DFT results

## AsOF in Cc, biaxially strained by +3% in the (100) plane
r²SCAN+D3(BJ) results
harmonic mean of the directional hole effective masses: 1.762 m_e
energy difference ΔE with respect to the unstrained lattice: 4.001 meV atom⁻¹
mean in-plane stress σ∥ (positive = tensile): 1.210 GPa

## Al5As3Se3 in Pmm2, at a pressure of 1 GPa
DFT (PBEsol) results
harmonic mean of the directional hole effective masses: 0.812 m_e

## Ge2Sn2Se3Te in Amm2
r²SCAN+rVV10 results
harmonic mean of the directional hole effective masses: 0.144 m_e

## CsHgTlCl6 in P312
DFT (PBEsol) results
remark: doubtful
harmonic mean of the directional hole effective masses: 4.335 m_e

## Cs5AuO2S in P4/mmm
r2SCAN meta-GGA results
remark: doubtful
harmonic mean of the directional hole effective masses: 1.850 m_e

## wurtz-stannite AgCd2GaS4, -4.5% (001) biaxial strain, out-of-plane dimension fixed
DFT (PBEsol) results
harmonic mean of the directional hole effective masses: 0.384 m_e
energy difference ΔE with respect to the unstrained lattice: 47.36 meV atom⁻¹
mean in-plane stress σ∥ (positive = tensile): -7.736 GPa

## CsLuTe2 in P63/mmc
BEEF-vdW results
harmonic mean of the directional hole effective masses: 0.414 m_e

## Sc2GaAlN4 in I-4
DFT (PBEsol) results
harmonic mean of the directional hole effective masses: 2.657 m_e
Hill-averaged shear modulus GH: 56.08 GPa
VRH Young's modulus: 151.3 GPa
elastic tensor component C11: 219.6 GPa
elastic tensor component C12: 139.2 GPa

## copper(I) dicyanamide (CuC2N3) in Cmcm, ε_[001] = -2%, uniaxial
HSE06+D3 results
remark: doubtful
harmonic mean of the directional hole effective masses: 1.016 m_e

## Sr3CaZr4O12 in P-42m
DFT (PBEsol) results
remark: doubtful
harmonic mean of the directional hole effective masses: 0.890 m_e

## Ba4Ge2N4Br2ICl in P1
DFT (PBEsol) results
remark: doubtful
harmonic mean of the directional hole effective masses: 2.202 m_e

## TlAgCdS2 in P2/c
OFR2 results
harmonic mean of the directional hole effective masses: 0.943 m_e

## CaMgTi4O10 in Amm2
r²SCAN+rVV10 results
harmonic mean of the directional hole effective masses: 2.380 m_e

## Hg3Mg5S7Se in P3m1
DFT (PBEsol) results
harmonic mean of the directional hole effective masses: 0.346 m_e

## AlAsO4 in C2221, -3% biaxial strain in the (001) plane
GLLB-SC results
harmonic mean of the directional hole effective masses: 3.106 m_e

## ordered CaSe0.8Te0.2 in I4/m
r2SCAN meta-GGA results
harmonic mean of the directional hole effective masses: 0.422 m_e